Computed values

When a thin (110)-oriented layer of CaAu₂Cd intermetallic (≈7 Å thick, Ca → In substitution at the outermost Ca sites) is calculated with optB86b-vdW, the work function is 4.56 eV. We ran PBEsol on the (11-20) surface plane of AgCu₂ intermetallic in P-3m1, no. 164 (slab thickness = 4.0 Å) and found that its work function is 4.46 eV. We ran PBE on a thin (110)-oriented layer of Mg₂Pb intermetallic (≈10 Å thick, Pb → Cd substitution at the outermost Pb sites) and found that its work function is 3.77 eV. When the (100) surface plane of AgCuAl intermetallic in Imm2, no. 44 (slab thickness = 9.1 Å) is calculated with r²SCAN, the work function is 4.28 eV. We ran PBE on the (010) surface of Ba3Al2Si2 in Immm (5.0 Å film) and found that its work function is 0.19 eV. When ordered Zr₀.₅Ti₀.₅Si (100) in Pmn2₁, no. 31 (slab thickness = 5.6 Å) is calculated with LDA, the work function is 4.14 eV. When a thin (100)-oriented layer of Al₂Cd intermetallic (approximately 9 Å thick, {110} in cubic notation, with indium replacing the outermost cadmium) is calculated with PBE, the work function is 3.82 eV. We ran r²SCAN on an isolated sheet of PdTa₂S₃Se₃ (remark: doubtful) and found that its work function is 5.37 eV. We ran PBEsol on a thin (100)-oriented layer of ordered Hf₀.₅Zr₀.₅Si (about 11 Å thick, orientation given in the ordered crystal's axes, with tantalum in place of the outermost zirconium) and found that its work function is 4.20 eV. We ran PBEsol on the (100) surface of Ni2GeSi in P21 (9.2 Å film) and found that its work function is 4.67 eV. When a thin (110)-oriented layer of lithium silver germanide (LiAg₂Ge) (≈9 Å thick, Ag → In substitution at the outermost Ag sites) is calculated with PBE, the work function is 3.67 eV. When the (001) surface plane of tantalum germanide (TaGe₂) in Fddd, no. 70 (slab thickness = 4.4 Å) is calculated with PBEsol, the work function is 4.36 eV. We ran PW91 on the (11-20) surface of Nb2CN in P3m1 (8.1 Å film) and found that its work function is 3.87 eV. When a thin (100)-oriented layer of tungsten phosphide (WP) (≈8 Å thick, P → Bi substitution at the outermost P sites) is calculated with WC, the work function is 4.50 eV. When the (110) surface plane of indium lithium oxide (InLiO) in P4/mmm, no. 123 (slab thickness = 10.7 Å) is calculated with PBEsol, the work function is 4.17 eV. We ran r²SCAN on a sheet of PdTa2Se5 and found that its work function is 5.16 eV. When the (010) surface of WMo2 in Cmmm (6.6 Å film) is calculated with r2SCAN+rVV10, the work function is 4.96 eV. We ran PBE on the (010) surface of ZrTa in Cmmm (11.9 Å film) and found that its work function is 4.00 eV. When an isolated sheet of InSbSeTe₂ in R3m, no. 160 (3 monolayers) is calculated with rev-vdW-DF2 (remark: doubtful), the work function is 4.53 eV. We ran PBE on B20 NiSi (001) in P2₁3, no. 198 (slab thickness = 4.5 Å) and found that its work function is 4.69 eV. As measured, NiSi (Pnma) has a work function of 4.82 eV. When the (001) surface plane of molybdenum iron boride (MoFe₂B₄) in Immm, no. 71 (slab thickness = 18.7 Å) is calculated with r²SCAN (remark: doubtful), the work function is 4.35 eV. We ran LDA on an isolated sheet of WSTe in R3m, no. 160 (2 monolayers) (remark: doubtful) and found that its work function is 5.94 eV. We ran r²SCAN on TiMoGe₂Si₂ (100) in C2, no. 5 (slab thickness = 6.3 Å) and found that its work function is 4.39 eV. We ran r²SCAN on tetragonal LaC₂ (110) in I4/mmm, no. 139 (slab thickness = 5.5 Å) and found that its work function is 2.07 eV.